When hydrogen at an interstitial site in trigonal AlPSi (P3m1, #156) is calculated with r2SCAN with HSE06 band edges, the (+1/-1) charge transition level above the VBM is 1.20 eV and the (+1/-1) charge transition level below the CBM is 0.46 eV. We ran r2SCAN+rVV10 on orthorhombic C7H6NNaO3S2(012) surface (P212121, #19) (H termination above H, H and NaHOS) and found that its surface energy is 0.23 J/m².